Calculated properties

Calculations on an Al atom (bonded to 5 O at 1.81 to 1.98 Å; 2.3 Å into the amorphous Al2O3 from the interface) in a stack of layer of (100)-oriented o-Hf0.5Zr0.5O2 with an amorphous Al2O3 underlayer with PBEsol ΔSCF on HSE06 geometries (remark: atoms' shifts narrowly missed their lab check; one small model of the interface; the alloy is an ordered stand-in; the frozen core made Al's shifts 12% off in test molecules) yield an aluminum 2p binding energy minus its average over the interior of the amorphous Al2O3 layer of 0.50 eV, an Al 2p XPS shift (initial-state part, referenced to the average peak position inside the amorphous Al2O3 film) of 0.62 eV and a screening contribution to the Al 2p binding energy shift relative to the average in the amorphous Al2O3 interior of -0.12 eV. With r2SCAN ΔSCF, we obtain for Ga on Al's site next to interstitial H in wurtzite AlN (P63mc) (charge -1, atom: Al with 1 H at 1.75 Å and 4 N at 1.91 to 1.98 Å, 1.7 Å from the defect) (remark: such values missed their lab check, which had only other elements) an Al 2p core-level binding energy shift from the defect-free crystal of -0.72 eV, an initial-state Al 2p binding-energy shift with respect to the pristine crystal of -0.63 eV and a final-state contribution to the Al 2p core-level shift relative to the perfect crystal of -0.09 eV. With HSE06 ΔSCF, we obtain for an Al atom (bonded to 3 O at 1.75 to 1.77 Å and 1 F at 1.83 Å; bonded to the added F; 0.5 Å into the amorphous Al2O3 from the interface) at an O vacancy with added F (charge +1; 0.9 Å into the amorphous Al2O3 from the interface) in a stack of amorphous Al2O3 on β-Ga2O3(-201) (remark: atoms' shifts narrowly missed their lab check; one small model of the interface; the glass has partly ordered; the frozen core made Al's shifts 12% off in test molecules) a ΔBE(Al 2p) vs. the interior mean of defect-free amorphous Al2O3 of 1.15 eV. Calculations on an Al atom (bonded to 4 O at 1.71 to 1.78 Å; 0.2 Å into the amorphous Al2O3 from the interface) in a stack of a-ZrO2-coated a-Al2O3 with r2SCAN ΔSCF on HSE06 geometries (remark: atoms' shifts narrowly missed their lab check; one small model of the interface; the frozen core made Al's shifts 12% off in test molecules) yield an aluminum 2p binding energy minus its average over the interior of the amorphous Al2O3 layer of -0.61 eV. With PBEsol ΔSCF on r2SCAN geometries, we obtain for an Al atom (bonded to 5 O at 1.77 to 1.98 Å; 3.7 Å into the amorphous Al2O3 from the electrode's outer plane) in a stack of amorphous Al2O3 MIM capacitor with Ru(0001) electrodes (remark: atoms' shifts narrowly missed their lab check; one small model of the interface; the stack has a lower, rebuilt form; the shift's zero is unsure by a few tenths of an eV; the frozen core made Al's shifts 12% off in test molecules) an Al 2p core-level shift with respect to the mean binding energy in a-Al2O3 3–5.5 Å from the metal of -0.10 eV, an Al 2p BE shift excluding final-state screening, referenced to the mean line of the amorphous Al2O3 region 3 to 5.5 Å from the metal of -0.03 eV and an Al 2p binding-energy shift due to final-state effects (reference: average line in amorphous Al2O3, 3 to 5.5 Å from the metal) of -0.07 eV. With PBEsol ΔSCF on HSE06 geometries, we obtain for an Al atom (bonded to 4 O at 1.71 to 1.93 Å; 2.0 Å into the amorphous Al2O3 from the interface) in a stack of Al2O3 on Si(001) (remark: atoms' shifts narrowly missed their lab check; one small model of the interface; the frozen core made Al's shifts 12% off in test molecules) an aluminum 2p binding energy minus its average over the interior of the amorphous Al2O3 layer of -0.47 eV, an Al 2p XPS shift (initial-state part, referenced to the average peak position inside the amorphous Al2O3 film) of -0.12 eV and a screening contribution to the Al 2p binding energy shift relative to the average in the amorphous Al2O3 interior of -0.35 eV. With PBEsol ΔSCF on HSE06 geometries, we obtain for an Al atom (bonded to 6 O at 1.87 to 2.02 Å; 0.9 Å into the amorphous Al2O3 from the SiO2/Al2O3 interface nearest the channel's lower face) in a stack of Al2O3/SiO2 on Si(001) (remark: atoms' shifts narrowly missed their lab check; one small model of the interface; the frozen core made Al's shifts 12% off in test molecules) an aluminum 2p binding energy minus its average over the interior of the amorphous Al2O3 layer of 0.22 eV, an Al 2p XPS shift (initial-state part, referenced to the average peak position inside the amorphous Al2O3 film) of 0.30 eV and a screening contribution to the Al 2p binding energy shift relative to the average in the amorphous Al2O3 interior of -0.08 eV. Calculations on Ga on Al's site next to interstitial O in α-Al2O3 (R-3c) (charge 0, atom: Al with 7 O at 1.84 to 2.28 Å, 1.8 Å from the defect) with HSE06 ΔSCF on r2SCAN geometries (remark: such values missed their lab check, which had only other elements) yield an Al 2p core-level binding energy shift from the defect-free crystal of 0.18 eV. Calculations on the Al_{Zr}–Al_{Zr} center in HfZrO4 (Pc) (polar orthorhombic phase, Hf and Zr in alternate (001) planes, charge -2, atom: Al with 6 O at 1.90 to 2.15 Å, part of the defect) with r2SCAN ΔSCF (remark: such values missed their lab check, which had only other elements) yield an Al 2p core-level binding energy shift relative to substitutional Al on the Hf site in charge state -1 of -0.22 eV, an Al 2p initial-state CLS vs. Al_Hf (q = -1) of -0.25 eV and a final-state component of the Al 2p CLS (vs. Al_Hf with q = -1) of 0.03 eV. With r2SCAN ΔSCF, we obtain for the Vac_{Ga}–Al_{Ga} center in GaN (charge -3, atom: Al with 4 N at 1.79 to 1.93 Å, part of the defect) (remark: such values missed their lab check, which had only other elements) an Al 2p core-level binding energy shift relative to substitutional Al on the Ga site in charge state 0 of -1.53 eV, an Al 2p initial-state CLS vs. Al_Ga (q = 0) of -1.53 eV and a final-state component of the Al 2p CLS (vs. Al_Ga with q = 0) of 0.00 eV. Calculations on an Al atom (bonded to 5 O at 1.79 to 2.07 Å; 2.0 Å from the defect's centre; 1.8 Å into the amorphous Al2O3 from the interface) at an O vacancy with added 2 H (charge +4; 0.1 Å into the amorphous InGaZn4O7 from the interface) in a stack of a-Al2O3-coated a-InGaZn4O7 with PBEsol ΔSCF on HSE06 geometries (remark: atoms' shifts narrowly missed their lab check; one small model of the interface; includes a wider rearrangement of the stack; the passivant doesn't stay bonded at the defect; the frozen core made Al's shifts 12% off in test molecules) yield a ΔEB(Al 2p) relative to the same atom in the defect-free system of 1.78 eV, an initial-state component of the Al 2p CLS vs. the same atom in the defect-free cell of 1.87 eV and a final-state (screening) contribution to the Al 2p binding energy shift relative to the same atom in the defect-free structure of -0.09 eV. With PBEsol ΔSCF on HSE06 geometries, we obtain for an Al atom (bonded to 4 O at 1.76 to 1.81 Å; 3.1 Å from the defect's centre; 1.2 Å into the amorphous Al2O3 from the interface) at an O vacancy (charge 0; 2.0 Å into the amorphous Al2O3 from the interface) in a stack of amorphous Al2O3 on amorphous InGaZnO4 (remark: atoms' shifts narrowly missed their lab check; one small model of the interface; includes a wider rearrangement of the stack; the frozen core made Al's shifts 12% off in test molecules; not converged with the cell's size) a ΔEB(Al 2p) relative to the same atom in the defect-free system of 0.47 eV and an initial-state component of the Al 2p CLS vs. the same atom in the defect-free cell of 0.50 eV. Calculations on an Al atom (bonded to 2 O at 1.79 to 1.94 Å and 2 N at 1.87 to 1.89 Å; 2.0 Å from the defect's centre; 0.8 Å into the Al0.25Ga0.75N from the interface at the Ga face (0001) of Al0.25Ga0.75N) at an N vacancy (charge +3; 1.5 Å into the Al0.25Ga0.75N from the interface at the Ga face (0001) of Al0.25Ga0.75N) in a stack of Al2O3-on-Al0.25Ga0.75N heterostructure with (0001) substrate orientation with HSE06 ΔSCF (remark: atoms' shifts narrowly missed their lab check; one small model of the interface; the glass has partly ordered; includes a wider rearrangement of the stack; atoms move off their sites; the frozen core made Al's shifts 12% off in test molecules; not converged with the cell's size) yield an EB(Al 2p) − ⟨EB⟩(Al 2p inside defect-free Al0.25Ga0.75N) of 1.79 eV. With r2SCAN ΔSCF, we obtain for Al on Zn's site next to interstitial O in InGaZnO4 (P2/m) (Ga and Zn ordered in rows, charge +1, on the O site with 2 Ga at 1.89 to 1.90 Å and 2 Zn at 1.99 to 2.34 Å, atom: Al with 5 O at 1.81 to 1.91 Å, part of the defect) (remark: such values missed their lab check, which had only other elements) an Al 2p core-level binding energy shift relative to substitutional Al on the Ga site in charge state 0 of 0.40 eV, an Al 2p initial-state CLS vs. Al_Ga (q = 0) of 0.37 eV and a final-state component of the Al 2p CLS (vs. Al_Ga with q = 0) of 0.03 eV. With HSE06 ΔSCF, we obtain for an Al atom (bonded to 4 O at 1.74 to 1.82 Å; 2.5 Å from the defect's centre; 0.1 Å into the amorphous Al2O3 from the interface) at interstitial H (charge +1; 1.9 Å into the amorphous SiO2 from the interface) in a stack of a-Al2O3-coated a-SiO2 (remark: atoms' shifts narrowly missed their lab check; one small model of the interface; the frozen core made Al's shifts 12% off in test molecules) a ΔBE(Al 2p) vs. the interior mean of defect-free amorphous Al2O3 of 1.78 eV. With PBEsol ΔSCF on HSE06 geometries, we obtain for an Al atom (bonded to 5 O at 1.77 to 1.93 Å; 1.4 Å into the amorphous Al2O3 from the interface) in a stack of a-Al2O3-coated a-Si3N4 (remark: atoms' shifts narrowly missed their lab check; one small model of the interface; the frozen core made Al's shifts 12% off in test molecules) an aluminum 2p binding energy minus its average over the interior of the amorphous Al2O3 layer of -0.65 eV, an Al 2p XPS shift (initial-state part, referenced to the average peak position inside the amorphous Al2O3 film) of -0.58 eV and a screening contribution to the Al 2p binding energy shift relative to the average in the amorphous Al2O3 interior of -0.07 eV. With PBEsol ΔSCF on HSE06 geometries, we obtain for an Al atom (bonded to 5 O at 1.74 to 2.13 Å; 3.5 Å from the defect's centre; 5.2 Å into the amorphous Al2O3 from the interface) at an O vacancy (charge +2; 5.8 Å into the amorphous Al2O3 from the interface) in a stack of Al2O3/In0.5Ga0.5As(001) stack (cation-terminated substrate) (remark: atoms' shifts narrowly missed their lab check; one small model of the interface; the alloy is an ordered stand-in; atoms move off their sites; the frozen core made Al's shifts 12% off in test molecules) a ΔEB(Al 2p) relative to the same atom in the defect-free system of 0.63 eV, an initial-state component of the Al 2p CLS vs. the same atom in the defect-free cell of 0.74 eV and a final-state (screening) contribution to the Al 2p binding energy shift relative to the same atom in the defect-free structure of -0.11 eV. Calculations on an Al atom (bonded to 3 N at 1.92 to 1.93 Å; 0.0 Å from the defect's centre; 0.7 Å into the Al0.25Ga0.75N from the interface at the metal face (0001) of Al0.25Ga0.75N) at an Al dangling bond (backed by three N) (charge 0; spin moment 1 μB; 0.7 Å into the Al0.25Ga0.75N from the interface at the metal face (0001) of Al0.25Ga0.75N) in a stack of Si3N4 on the polar faces of Al0.25Ga0.75N with HSE06 ΔSCF (remark: atoms' shifts narrowly missed their lab check; one small model of the interface; the mean of any spin-split line; the frozen core made Al's shifts 12% off in test molecules) yield a ΔEB(Al 2p) relative to the same atom in the defect-free system of 0.14 eV. With PBEsol ΔSCF on r2SCAN geometries, we obtain for the Cu_{i}–Al_{Si} center in Si (charge 0, atom: Al with 1 Cu at 2.37 Å and 4 Si at 2.37 to 2.48 Å, part of the defect) (remark: such values missed their lab check, which had only other elements; one k-point can split like atoms by about 0.3 eV) an Al 2p core-level binding energy shift relative to substitutional Al on the Si site in charge state -1 of 0.58 eV. Calculations on an Al atom (bonded to 5 O at 1.76 to 1.95 Å; 5.0 Å into the amorphous Al2O3 from the interface) in a stack of layer of (100)-oriented o-HfO2 with an amorphous Al2O3 underlayer with HSE06 ΔSCF (remark: atoms' shifts narrowly missed their lab check; one small model of the interface; the frozen core made Al's shifts 12% off in test molecules) yield an aluminum 2p binding energy minus its average over the interior of the amorphous Al2O3 layer of -0.07 eV. Calculations on an Al atom (bonded to 5 O at 1.80 to 2.06 Å and 1 N at 1.99 Å; 2.1 Å into the amorphous Al2O3 from the electrode's outer plane) in a stack of TaN(001)/a-Al2O3/TaN(001) stack with 4.8 extra O atoms per nm² with r2SCAN ΔSCF (remark: atoms' shifts narrowly missed their lab check; one small model of the interface; the stack has a lower, rebuilt form; the shift's zero is unsure by a few tenths of an eV; the frozen core made Al's shifts 12% off in test molecules) yield an Al 2p core-level shift with respect to the mean binding energy in a-Al2O3 3–5.5 Å from the metal of -0.35 eV. Calculations on an Al atom (bonded to 2 O at 1.80 to 1.85 Å, 3 W at 2.61 to 3.24 Å and 1 Al at 2.81 Å; 2.1 Å into the amorphous Al2O3 from the electrode's outer plane) in a stack of amorphous Al2O3 MIM capacitor with W(110) electrodes with PBEsol ΔSCF on r2SCAN geometries (remark: atoms' shifts narrowly missed their lab check; one small model of the interface; the stack has a lower, rebuilt form; the shift's zero is unsure by a few tenths of an eV; the frozen core made Al's shifts 12% off in test molecules) yield an Al 2p core-level shift with respect to the mean binding energy in a-Al2O3 3–5.5 Å from the metal of -2.03 eV, an Al 2p BE shift excluding final-state screening, referenced to the mean line of the amorphous Al2O3 region 3 to 5.5 Å from the metal of -0.86 eV and an Al 2p binding-energy shift due to final-state effects (reference: average line in amorphous Al2O3, 3 to 5.5 Å from the metal) of -1.17 eV. With HSE06 ΔSCF on r2SCAN geometries, we obtain for the O_{i}–Al_{Si} center in beta-Si3N4 (P63/m) (charge -1, atom: Al with 4 N at 1.84 to 1.95 Å and 1 O at 1.88 Å, part of the defect) (remark: such values missed their lab check, which had only other elements) an Al 2p core-level binding energy shift relative to substitutional Al on the Si site in charge state -1 of 0.29 eV. With HSE06 ΔSCF on HSE06+D3(BJ) geometries, we obtain for an Al atom (bonded to 6 O at 1.84 to 2.07 Å; 5.1 Å into the amorphous Al2O3 from the interface) in a stack of amorphous Al2O3 on monolayer WSe2 (remark: atoms' shifts narrowly missed their lab check; one small model of the interface; the frozen core made Al's shifts 12% off in test molecules) an aluminum 2p binding energy minus its average over the interior of the amorphous Al2O3 layer of 0.16 eV.